Simulation summary

With r2SCAN with HSE06 band edges, we obtain for substitutional P on the S site (P_S) in BiGa2S4 in P4/nnc (at the allowed chemical potentials that minimize its formation energy) a formation energy at the VBM for charge state +1 of 0.88 eV, a formation energy at the VBM for charge state 0 of 1.49 eV and a formation energy at the VBM for charge state -1 of 2.40 eV.